{"compound": "Ta2NbCo9", "space_group": "R-3m", "system": "(0001) surface, 12.3 Å film", "method": "HSE06", "remark": "doubtful", "work function [eV]": 5.00}
{"compound": "CaNiAgGe (100) surface", "space_group": "P4/nmm, tetragonal", "system": "9.8 Å thick layer", "method": "HSE06", "work function [eV]": 3.33}